{"formula": "Ti5InGa2", "sg": "I4/mcm", "case": "neutral missing indium atom, 32 atoms per supercell, pure elements as reference", "xc": "optPBE-vdW", "remark": "doubtful: it includes the strain energy of another functional's geometry", "ΔEf [eV]": 1.86}
{"formula": "IrNi2CuAl4", "sg": "Pmm2", "case": "neutral missing iridium atom (next to 8 Al, 3 Cu and 3 Ir), 32 atoms per supercell, pure elements as reference", "xc": "r2SCAN+rVV10", "ΔEf [eV]": 1.69}
{"formula": "TlAu3O6", "sg": "C2/m", "case": "neutral Tl interstitial, 30-atom cell, from the pure elements", "xc": "HSE06+D3(BJ)", "remark": "doubtful: it includes the strain energy of another functional's geometry", "ΔEf [eV]": 2.66}
{"formula": "AgAuSn", "sg": "F-43m", "case": "neutral missing silver atom, 24 atoms per supercell, pure elements as reference", "xc": "r2SCAN+SOC", "remark": "doubtful: it includes the strain energy of another functional's geometry", "ΔEf [eV]": 0.53}
{"formula": "Fe4PtNi3", "sg": "Pmma", "case": "neutral missing nickel atom (site 2 of 3), 32 atoms per supercell, pure elements as reference", "xc": "r2SCAN meta-GGA", "ΔEf [eV]": 1.99}
{"formula": "Pd5SnSi", "sg": "P4/mmm", "case": "neutral Pd vacancy (12-fold site), 28-atom cell, from the pure elements", "xc": "optB88-vdW", "remark": "doubtful: it includes the strain energy of another functional's geometry", "ΔEf [eV]": 0.75}
{"formula": "YCd2BiO6", "sg": "R3", "case": "neutral H interstitial, 30-atom cell, from the pure elements", "xc": "DFT-LDA", "remark": "doubtful: it includes the strain energy of another functional's geometry", "ΔEf [eV]": -0.99}
{"formula": "NbMo4Pt2Cu", "sg": "P-4m2", "case": "neutral Mo-on-Nb antisite, 32-atom cell, from the pure elements", "xc": "PET-OMat-S (machine-learned potential)", "ΔEf [eV]": 0.63}
{"formula": "InGa3Se3S", "sg": "R3m", "case": "neutral Ga vacancy (next to 1 In and 3 Se), 32-atom cell, from the pure elements", "xc": "HSE06+D3(BJ)", "remark": "doubtful: it includes the strain energy of another functional's geometry", "ΔEf [eV]": 2.99}
{"formula": "K3H2GeNO3", "sg": "P-1", "case": "neutral N vacancy, 40-atom cell, from the pure elements", "xc": "BEEF-vdW", "remark": "doubtful: it includes the strain energy of another functional's geometry", "ΔEf [eV]": 3.13}
{"formula": "SrFe12O19", "sg": "P6_3/mmc", "case": "neutral missing oxygen atom (site 5 of 5), 64 atoms per supercell, pure elements as reference", "xc": "DFT (PBEsol)", "remark": "doubtful", "ΔEf [eV]": 4.53}
{"formula": "Ta2Mo", "sg": "I4/mmm", "case": "neutral tantalum antisite on the molybdenum site, 27-atom cell, Ta-rich growth conditions", "xc": "rev-vdW-DF2", "remark": "doubtful: it includes the strain energy of another functional's geometry", "ΔEf [eV]": 0.18}
{"formula": "Mg3Ni4P4", "sg": "C2/m", "case": "neutral Mg vacancy (6-fold site), 33-atom cell, from the pure elements", "xc": "r2SCAN+rVV10", "ΔEf [eV]": 1.39}
{"formula": "In2Al2P3As", "sg": "Fmm2", "case": "neutral arsenic antisite on the indium site, 32 atoms per supercell, pure elements as reference", "xc": "PET-OMat-S (machine-learned potential)", "ΔEf [eV]": 1.64}
{"formula": "Y6P5As", "sg": "C2/m", "case": "neutral missing phosphorus atom (site 1 of 3), 36 atoms per supercell, pure elements as reference", "xc": "PET-OMat-S (machine-learned potential)", "ΔEf [eV]": 2.95}
{"formula": "YNb2Pd9", "sg": "I4/mmm", "case": "neutral Y-on-Pd antisite (site 3 of 4), 24-atom cell, from the pure elements", "xc": "AM05", "remark": "doubtful: it includes the strain energy of another functional's geometry", "ΔEf [eV]": 0.85}
{"formula": "Ba3CaTe4", "sg": "Cmmm", "case": "neutral calcium antisite on the barium site (site 2 of 2), 32 atoms per supercell, pure elements as reference", "xc": "r2SCAN+D3(BJ)-ATM", "remark": "doubtful: it includes the strain energy of another functional's geometry", "ΔEf [eV]": 0.51}
{"formula": "Sr3Zn2Al7", "sg": "C2/m", "case": "neutral missing strontium atom (16-fold site), 36 atoms per supercell, pure elements as reference", "xc": "SevenNet-l3i5 (machine-learned potential)", "ΔEf [eV]": 1.77}
{"formula": "LaAg5", "sg": "F-43m", "case": "neutral La vacancy, 24-atom cell, La-rich", "xc": "MACE-MPA-0 (machine-learned potential)", "ΔEf [eV]": 2.58}
{"formula": "V8Zn", "sg": "I4/mmm", "case": "neutral missing vanadium atom (next to 12 V and 2 Zn), 27-atom cell, Zn-rich growth conditions", "xc": "HSE06 hybrid DFT", "remark": "doubtful: it includes the strain energy of another functional's geometry", "ΔEf [eV]": 2.63}
{"formula": "Mg2Zn3S4Se", "sg": "Cm", "case": "neutral missing sulfur atom (site 4 of 4), 30 atoms per supercell, pure elements as reference", "xc": "DFT (PBEsol)", "remark": "doubtful: it relaxed to a cell whose proportions differ from the given one's by over 8%", "ΔEf [eV]": 3.81}
{"formula": "TaNbW6", "sg": "Cmmm", "case": "neutral tantalum antisite on the niobium site, 32 atoms per supercell, pure elements as reference", "xc": "PET-OMat-S (machine-learned potential)", "ΔEf [eV]": -0.16}
{"formula": "In3AlSb4", "sg": "P-1", "case": "neutral H interstitial, 32-atom cell, from the pure elements", "xc": "r2SCAN meta-GGA", "ΔEf [eV]": 0.77}
{"formula": "Tl2SeI4", "sg": "I4/mmm", "case": "neutral oxygen at an interstitial site, 28 atoms per supercell, pure elements as reference", "xc": "HSE06 hybrid DFT", "remark": "doubtful: it includes the strain energy of another functional's geometry", "ΔEf [eV]": -0.64}
{"formula": "Au8Ge", "sg": "I4/mmm", "case": "neutral germanium antisite on the gold site (next to 11 Au and 1 Ge), 27-atom cell, Ge-rich growth conditions", "xc": "BEEF-vdW", "remark": "doubtful: it includes the strain energy of another functional's geometry", "ΔEf [eV]": 0.34}
{"formula": "Ta5V5Si6", "sg": "Amm2", "case": "neutral missing tantalum atom (next to 5 Si, 6 Ta and 4 V), 32 atoms per supercell, pure elements as reference", "xc": "optPBE-vdW", "remark": "doubtful: it includes the strain energy of another functional's geometry", "ΔEf [eV]": 2.32}
{"formula": "NpCo2", "sg": "Fd-3m", "case": "neutral missing neptunium atom, 24-atom cell, Np-rich growth conditions", "xc": "DFT (PBEsol)", "remark": "doubtful", "ΔEf [eV]": 1.90}
{"formula": "TiSi7C8", "sg": "Cm", "case": "neutral carbon antisite on the silicon site (site 5 of 7), 64 atoms per supercell, pure elements as reference", "xc": "r2SCAN meta-GGA", "remark": "doubtful: the cell isn't fully relaxed", "ΔEf [eV]": 4.06}
{"formula": "NbMo3S7Se", "sg": "Cm", "case": "neutral missing molybdenum atom (next to 6 S), 24 atoms per supercell, pure elements as reference", "xc": "r2SCAN meta-GGA", "remark": "doubtful: it includes the strain energy of another functional's geometry", "ΔEf [eV]": 5.15}
{"formula": "Nb4GaTe6Se2", "sg": "Imm2", "case": "neutral niobium antisite on the tellurium site (site 2 of 3), 26 atoms per supercell, pure elements as reference", "xc": "SevenNet-l3i5 (machine-learned potential)", "ΔEf [eV]": 2.66}
{"formula": "Ga6AlP5As2", "sg": "Cm", "case": "neutral missing arsenic atom (site 2 of 2), 42 atoms per supercell, pure elements as reference", "xc": "DFT (PBEsol)", "remark": "doubtful", "ΔEf [eV]": 3.30}
{"formula": "MgPbSSe", "sg": "P-6m2", "case": "neutral selenium antisite on the lead site, 32 atoms per supercell, pure elements as reference", "xc": "HSE06 hybrid DFT", "remark": "doubtful: it includes the strain energy of another functional's geometry", "ΔEf [eV]": 2.07}